Computed values

According to DFT (PBEsol), Zr2TaGe6 (C222) has a frequency of the lowest Γ-point optical mode (negative values denote imaginary frequencies) of 87.37 cm-1.

According to r2SCAN meta-GGA, W2S5O (I4/mmm) has a ρ of 4.921 g/cc, a ⟨d_NN⟩ of 2.177 angstrom, a unit cell dimension a of 6.620 angstrom, a c-axis length of 8.378 angstrom, a mean bond length at the O site for 2-fold coordination of 1.921 angstrom and a mean bond length at the S site for 2-fold coordination of 2.331 angstrom.

At the r2SCAN meta-GGA level, Pd_Rh in L12 TiRh₃ (1 in 24) shows a unit cell dimension a of 3.823 angstrom, an average distance from the dopant site to its 12 nearest neighbors of 2.720 angstrom and a volumetric strain based on volume per atom of 0.205 %.

According to SevenNet-l3i5+D3(BJ) (machine-learned potential), Va_O⁰ (site 2 of 3) in barium uranium oxide (BaUO₄) (Pbcm) (24-atom cell, from the pure elements) has a ΔE_f of 4.85 eV.

At the PBEsol+D3 level, Va_P⁰ (site 4 of 4) in Ga₅Al₃N₄P₄ (Pm) (32-atom cell, from the pure elements) (remark: doubtful: it includes the strain energy of another functional's geometry) shows a ΔE_f of 1.68 eV.

At the r2SCAN+rVV10 level, a 2D sheet of rhombohedral CrCl₃ (2 layers) shows an E_vac − E_VBM of 7.38 eV.

According to SevenNet-0 (machine-learned potential), Rh2Al5 (P63/mmc) has an E_form of -0.76 eV atom⁻¹.

At the r2SCAN meta-GGA level, the (10-10) surface of Mg2Ge (P-62m) (18.5 Å film) shows a surface energy γ of 0.88 J m⁻².

At the PET-OMat-S (machine-learned potential) level, cobalt platinum selenide (CoPt₃Se₆) (R3̄) shows an incompressibility of 58 GPa.

According to r2SCAN meta-GGA, Hg_Zn in Mg-Sc-Au-Zn compound Mg₃Sc₂Au₂Zn (P4̄m2) (1 in 4) has a unit cell dimension a of 4.716 angstrom, a c-axis length of 6.754 angstrom, an average distance from the dopant site to its 8 nearest neighbors of 2.901 angstrom and a volumetric strain based on volume per atom of 1.105 %.

According to r2SCAN meta-GGA, strontium bismuth oxide (SrBiO₃) (C2/m) has a computed electronic band gap of 0.56 eV.

At the r2SCAN meta-GGA level, the (11-20) surface of TiBiSe2 (P-6m2) (5.2 Å film) (remark: doubtful) shows a spin polarization near the Fermi level of 44.01 %.

At the r2SCAN meta-GGA level, a (110)-oriented surface of Mg-Pt-Ag-Ga compound MgPtAgGa (F4̄3m) (4.5 Å film) shows an electron work function of 3.73 eV.

At the DFT (PBEsol) level, a (112̄0)-oriented surface of hafnium zirconium boride (HfZrB₄) (P6/mmm) (9.4 Å film) shows a surface energy γ of 3.92 J m⁻².

According to HSE06 hybrid DFT, tantalum niobium boride (TaNbB₂) (P4/mmm) has a density of states N(E) averaged over approximately E_F ± 0.4 eV of 0.154 states/eV per atom and a mixing enthalpy with respect to Fm3̄m TaB and Fm3̄m NbB of -1.264 meV/atom.

According to HSE03, a slab model of the (010) surface of tantalum niobium phosphide (Ta₂NbP) (about 14 Å thick (on the ordered crystal's own axes), with Zr for the outermost Nb) has an electron work function of 3.84 eV.

At the rev-vdW-DF2 level, Pt_Te⁰ (site 2 of 2) in Pt₃S₂Se₂Te₂ (P3m1) (36-atom cell) shows a density of states N(E) averaged over approximately E_F ± 0.4 eV of 0.303 states/eV per atom.

According to HSE06 hybrid DFT, a slab model of the (110) surface of Ba-Mg-Ga compound Ba₅Mg₄Ga (about 9 Å thick ({110} on the underlying cubic axes), with Ge for the outermost Ga) has a computed electronic band gap of 0.00 eV.

According to r2SCAN+rVV10, a (101̄0)-oriented surface of magnesium palladium aluminum germanide (Mg₃PdAl₃Ge₂) (P6̄2m) (17.5 Å film) has an electron work function of 3.99 eV.

At the HSE06 hybrid DFT level, a (001)-oriented surface of Pt-Sn compound Pt₃Sn₄ (C2/m) (5.4 Å film) shows a computed electronic band gap of 0.00 eV.

According to DFT (PBEsol), Va_Zn⁰ (site 4 of 5) in Cd₃Zn₅S₅Se₃ (Cm) (32-atom cell, from the pure elements) has a ΔE_f of 3.80 eV.

At the rVV10 level, bismuth telluride (Bi₈Te₃) (R3̄m) shows an E_form of -0.11 eV atom⁻¹.

According to DFT (PBEsol), the Hf-Ti-Ir compound Hf₃TiIr₁₂ (P4/mmm) has a density of states N(E) averaged over approximately E_F ± 0.4 eV of 0.731 states/eV per atom.

At the HISS level, a 2D sheet of barium vanadium fluoride (BaV₂F₁₂) (P1) (1 layer) shows an E_vac − E_VBM of 12.53 eV.

At the DFT (PBEsol) level, InGa2Al2P5 (I-4m2) shows an E_form of -0.42 eV atom⁻¹.

At the HSE06 hybrid DFT level, Bi_Si in BaSi₂TeO₈ (C2/m) (1 in 6) shows a computed maximum gap around the Fermi energy of 2.556 eV, a computed highest occupied to lowest unoccupied eigenvalue gap of 2.556 eV, a total magnetization of the cell of 1 Bohr magnetons and a max. atomic spin moment m_s of 0.601 Bohr magnetons.

According to HSE06 hybrid DFT, Ta_Zr in Zr-Ir-In compound ZrIr₂In (P4/mmm) (1 in 8) has a density of states N(E) averaged over approximately E_F ± 0.4 eV of 0.262 states/eV per atom.

At the optB86b-vdW level, a (110)-oriented surface of tin bismuth telluride (Sn₄BiTe₅) (I4/m) (21.1 Å film) shows an electron work function of 3.91 eV.

At the r2SCAN meta-GGA level, Mn_Nb (site 1 of 2) in niobium nickel antimonide (Nb₃Ni₅Sb₅) (C2) (1 in 6) shows a substitution energy of 1.29 eV.

At the PET-OMat-S (machine-learned potential) level, Zn₂Si₃₃C₃₅ (R3) (far pair) shows an energy change ΔE on forming the pair from isolated defects of 0.126 eV.

According to r2SCAN meta-GGA, Sr_Gd in gadolinium nickel oxide (GdNiO₃) (R3̄c) (1 in 8) (remark: doubtful: it includes the strain energy of another functional's geometry) has a substitution energy of 2.75 eV.

According to PBE0-1/3, TeSe₂O₆ (P2₁/c) has a computed electronic band gap of 4.08 eV.